HSE06 predicts that O interstitial defect in amorphous InGaZnO<sub>4</sub> (at a site where it rests at charge 0 as a peroxide ion, with O bonded to Ga at 2.00 Å, Zn at 2.28 Å, and O bonded to Ga at 1.93 Å, Zn at 2.14 Å, In at 2.43 Å) (remark: a learned potential made the glass; not checked against measurements, and a related check on crystals missed; one site in one model; includes a lasting rearrangement of the glass) has an E(0/2-) - E<sub>VBM</sub> of 1.52 eV.